Simulation summary

a collision-limit estimate on ωB97M-V//PBE0-D3(BJ) predicts that the gas-phase reaction BMe2(NC4H8) → BMe2 + NC4H8 (NC4H8: pyrrolidino) (remark: not checked against measurements) has a log10 of an upper bound on the high-pressure rate constant in s⁻¹ (200 °C) of -37.3, a log10 of an upper bound on the high-pressure rate constant in s⁻¹ (300 °C) of -27.2 and a log10 of an upper bound on the high-pressure rate constant in s⁻¹ (400 °C) of -20.1.

a collision-limit estimate on ωB97M(2)//PBE0-D3(BJ) predicts that the gas-phase reaction GeCl → Ge + Cl (remark: not checked against measurements) has a log10 of an upper bound on the high-pressure rate constant in s⁻¹ (200 °C) of -28.2, a log10 of an upper bound on the high-pressure rate constant in s⁻¹ (300 °C) of -20.7 and a log10 of an upper bound on the high-pressure rate constant in s⁻¹ (400 °C) of -15.5.

a collision-limit estimate on r²SCAN-D4//PBE0-D3(BJ) gives the gas-phase reaction PtMe2(PMe3)2 → PtMe2(PMe3) + PMe3 (remark: not checked against measurements) a log10 of an upper bound on the high-pressure rate constant in s⁻¹ (200 °C) of -0.3, a log10 of an upper bound on the high-pressure rate constant in s⁻¹ (300 °C) of 3.2 and a log10 of an upper bound on the high-pressure rate constant in s⁻¹ (400 °C) of 5.7.

a collision-limit estimate on PBE0-D3(BJ) predicts that the gas-phase reaction W(PF3)5 → W(PF3)4 + PF3 (remark: not checked against measurements) has a log10 of an upper bound on the high-pressure rate constant in s⁻¹ (200 °C) of -3.9, a log10 of an upper bound on the high-pressure rate constant in s⁻¹ (300 °C) of -0.1 and a log10 of an upper bound on the high-pressure rate constant in s⁻¹ (400 °C) of 2.6.

a collision-limit estimate on PBE0-D3(BJ) predicts that the gas-phase reaction AlMe2Cl(PH3) → AlMe2Cl + PH3 (remark: not checked against measurements) has a log10 of an upper bound on the high-pressure rate constant in s⁻¹ (200 °C) of 11.1, a log10 of an upper bound on the high-pressure rate constant in s⁻¹ (300 °C) of 12.1 and a log10 of an upper bound on the high-pressure rate constant in s⁻¹ (400 °C) of 12.8.

a collision-limit estimate on PBE0-D3(BJ) gives the gas-phase reaction CrO2Cl2 → CrO2Cl + Cl (remark: not checked against measurements) a log10 of an upper bound on the high-pressure rate constant in s⁻¹ (200 °C) of -13.8, a log10 of an upper bound on the high-pressure rate constant in s⁻¹ (300 °C) of -8.4 and a log10 of an upper bound on the high-pressure rate constant in s⁻¹ (400 °C) of -4.6.

a collision-limit estimate on CCSD(T)//PBE0-D3(BJ) gives the gas-phase reaction [Mg(NMe2)2]2 → 2 Mg(NMe2)2 (remark: not checked against measurements) a log10 of an upper bound on the high-pressure rate constant in s⁻¹ (200 °C) of -9.4, a log10 of an upper bound on the high-pressure rate constant in s⁻¹ (300 °C) of -4.4 and a log10 of an upper bound on the high-pressure rate constant in s⁻¹ (400 °C) of -0.9.

a collision-limit estimate on CCSD(T)//PBE0-D3(BJ) predicts that the gas-phase reaction WCl(NH2)5 → WCl(NH2)4 + NH2 (remark: not checked against measurements) has a log10 of an upper bound on the high-pressure rate constant in s⁻¹ (200 °C) of -2.7, a log10 of an upper bound on the high-pressure rate constant in s⁻¹ (300 °C) of 1.2 and a log10 of an upper bound on the high-pressure rate constant in s⁻¹ (400 °C) of 3.9.

a collision-limit estimate on ωB97M(2)//PBE0-D3(BJ) gives the gas-phase reaction IrCp(CO)(CNMe) → IrCp(CO) + CNMe (CNMe: methyl isocyanide) (remark: not checked against measurements; a ground state's spin is unsure) a log10 of an upper bound on the high-pressure rate constant in s⁻¹ (200 °C) of -14.7, a log10 of an upper bound on the high-pressure rate constant in s⁻¹ (300 °C) of -8.9 and a log10 of an upper bound on the high-pressure rate constant in s⁻¹ (400 °C) of -4.8.

a collision-limit estimate on PBE0-D3(BJ) predicts that the gas-phase reaction Zr(SiH3)(NMe2)3 → Zr(SiH3)(NMe2)2 + NMe2 (remark: not checked against measurements) has a log10 of an upper bound on the high-pressure rate constant in s⁻¹ (200 °C) of -20.8, a log10 of an upper bound on the high-pressure rate constant in s⁻¹ (300 °C) of -13.5 and a log10 of an upper bound on the high-pressure rate constant in s⁻¹ (400 °C) of -8.5.

a collision-limit estimate on PBE0-D3(BJ) gives the gas-phase reaction ZnMe(NHEt) → ZnMe + NHEt (remark: not checked against measurements) a log10 of an upper bound on the high-pressure rate constant in s⁻¹ (200 °C) of -15.7, a log10 of an upper bound on the high-pressure rate constant in s⁻¹ (300 °C) of -9.8 and a log10 of an upper bound on the high-pressure rate constant in s⁻¹ (400 °C) of -5.6.

a collision-limit estimate on r²SCAN-D4//PBE0-D3(BJ) predicts that the gas-phase reaction TaF4(hmds) → TaF4 + hmds (hmds: bis(trimethylsilyl)amido) (remark: not checked against measurements) has a log10 of an upper bound on the high-pressure rate constant in s⁻¹ (200 °C) of -25.2, a log10 of an upper bound on the high-pressure rate constant in s⁻¹ (300 °C) of -17.1 and a log10 of an upper bound on the high-pressure rate constant in s⁻¹ (400 °C) of -11.4.

a collision-limit estimate on r²SCAN-D4//PBE0-D3(BJ) predicts that the gas-phase reaction Ir(MeCp)(C2H4)2 → Ir(MeCp)(C2H4) + C2H4 (remark: not checked against measurements) has a log10 of an upper bound on the high-pressure rate constant in s⁻¹ (200 °C) of -3.5, a log10 of an upper bound on the high-pressure rate constant in s⁻¹ (300 °C) of 0.4 and a log10 of an upper bound on the high-pressure rate constant in s⁻¹ (400 °C) of 3.1.

a collision-limit estimate on r²SCAN-D4//PBE0-D3(BJ) gives the gas-phase reaction GaH2(iPr) → GaH2 + iPr (remark: not checked against measurements) a log10 of an upper bound on the high-pressure rate constant in s⁻¹ (200 °C) of -8.8, a log10 of an upper bound on the high-pressure rate constant in s⁻¹ (300 °C) of -4.0 and a log10 of an upper bound on the high-pressure rate constant in s⁻¹ (400 °C) of -0.7.

a collision-limit estimate on r²SCAN-D4//PBE0-D3(BJ) gives the gas-phase reaction SeMe(iPr) → SeMe + iPr (remark: not checked against measurements) a log10 of an upper bound on the high-pressure rate constant in s⁻¹ (200 °C) of -6.0, a log10 of an upper bound on the high-pressure rate constant in s⁻¹ (300 °C) of -1.6 and a log10 of an upper bound on the high-pressure rate constant in s⁻¹ (400 °C) of 1.4.

a collision-limit estimate on ωB97M(2)//PBE0-D3(BJ) predicts that the gas-phase reaction [Mo(OMe)5]2 → 2 Mo(OMe)5 (remark: not checked against measurements; a ground state's spin is unsure) has a log10 of an upper bound on the high-pressure rate constant in s⁻¹ (200 °C) of 6.7, a log10 of an upper bound on the high-pressure rate constant in s⁻¹ (300 °C) of 9.4 and a log10 of an upper bound on the high-pressure rate constant in s⁻¹ (400 °C) of 11.2.

a collision-limit estimate on ωB97M(2)//PBE0-D3(BJ) predicts that the gas-phase reaction TeH(SMe) → TeH + SMe (remark: not checked against measurements; spin-orbit coupling is treated only roughly) has a log10 of an upper bound on the high-pressure rate constant in s⁻¹ (200 °C) of -5.8, a log10 of an upper bound on the high-pressure rate constant in s⁻¹ (300 °C) of -1.9 and a log10 of an upper bound on the high-pressure rate constant in s⁻¹ (400 °C) of 0.9.

a collision-limit estimate on r²SCAN-D4//PBE0-D3(BJ) predicts that the gas-phase reaction IrCp(cod) → Ir(cod) + Cp (cod: 1,5-cyclooctadiene) (remark: not checked against measurements) has a log10 of an upper bound on the high-pressure rate constant in s⁻¹ (200 °C) of -29.1, a log10 of an upper bound on the high-pressure rate constant in s⁻¹ (300 °C) of -20.4 and a log10 of an upper bound on the high-pressure rate constant in s⁻¹ (400 °C) of -14.3.

a collision-limit estimate on PBE0-D3(BJ) gives the gas-phase reaction TaF5(NHMe2) → TaF5 + HNMe2 (remark: not checked against measurements) a log10 of an upper bound on the high-pressure rate constant in s⁻¹ (200 °C) of 3.4, a log10 of an upper bound on the high-pressure rate constant in s⁻¹ (300 °C) of 6.0 and a log10 of an upper bound on the high-pressure rate constant in s⁻¹ (400 °C) of 7.8.

a collision-limit estimate on ωB97M-V//PBE0-D3(BJ) predicts that the gas-phase reaction Pd(allyl)(hfac) → Pd(allyl) + hfac (hfac: hexafluoroacetylacetonato) (remark: not checked against measurements; unsure, as CCSD(T) disagrees) has a log10 of an upper bound on the high-pressure rate constant in s⁻¹ (200 °C) of -23.1, a log10 of an upper bound on the high-pressure rate constant in s⁻¹ (300 °C) of -15.2 and a log10 of an upper bound on the high-pressure rate constant in s⁻¹ (400 °C) of -9.8.

a collision-limit estimate on CCSD(T)//PBE0-D3(BJ) gives the gas-phase reaction InF3(NHMe2) → InF3 + HNMe2 (remark: not checked against measurements) a log10 of an upper bound on the high-pressure rate constant in s⁻¹ (200 °C) of -0.3, a log10 of an upper bound on the high-pressure rate constant in s⁻¹ (300 °C) of 2.9 and a log10 of an upper bound on the high-pressure rate constant in s⁻¹ (400 °C) of 5.2.

a collision-limit estimate on CCSD(T)//PBE0-D3(BJ) gives the gas-phase reaction V(NtBu)(OMe)3 → V(NtBu)(OMe)2 + OMe (remark: not checked against measurements) a log10 of an upper bound on the high-pressure rate constant in s⁻¹ (200 °C) of -21.3, a log10 of an upper bound on the high-pressure rate constant in s⁻¹ (300 °C) of -14.2 and a log10 of an upper bound on the high-pressure rate constant in s⁻¹ (400 °C) of -9.2.

a collision-limit estimate on CCSD(T)//PBE0-D3(BJ) predicts that the gas-phase reaction GaF3(NH2Me) → GaF3 + MeNH2 (remark: not checked against measurements) has a log10 of an upper bound on the high-pressure rate constant in s⁻¹ (200 °C) of -1.3, a log10 of an upper bound on the high-pressure rate constant in s⁻¹ (300 °C) of 2.0 and a log10 of an upper bound on the high-pressure rate constant in s⁻¹ (400 °C) of 4.4.

a collision-limit estimate on ωB97M(2)//PBE0-D3(BJ) gives the gas-phase reaction [ZnMe(SH)]2 → 2 ZnMe(SH) (remark: not checked against measurements) a log10 of an upper bound on the high-pressure rate constant in s⁻¹ (200 °C) of 10.1, a log10 of an upper bound on the high-pressure rate constant in s⁻¹ (300 °C) of 11.5 and a log10 of an upper bound on the high-pressure rate constant in s⁻¹ (400 °C) of 12.5.